First-principles data

DFT-PBEsol predicts that a vacancy on the Zn sublattice of sphalerite zinc monoselenide (in the q = -2 charge state) (remark: a lower structure may have been missed; this charge state may not be the stable one) has a vacancy–Se distance (4 nearest Se atoms) of 2.26 angstrom.